Calculated properties

formula	space group	functional	formation energy from the elements [eV per atom]
Sn$_2$NbTe$_6$	P2/m, monoclinic	r2SCAN+rVV10	-0.24
Sn2MoO7	P-1	r2SCAN+rVV10	-1.97
BaMn$_2$Ge$_4$As$_3$	Amm2, orthorhombic	DFT-r2SCAN	-0.35
Sr$_2$FeTi$_2$N$_5$	Immm, orthorhombic	DFT-r2SCAN	-1.28
Y$_2$PtSe$_4$	P4/mmm, tetragonal	r2SCAN+rVV10	-1.48
In2SiSe5	Pc	r2SCAN+rVV10	-0.60
TiSn$_2$	P4/mmm, tetragonal	DFT-r2SCAN	-0.20
Sr2YMnO5	P-421m	r2SCAN+U	-3.04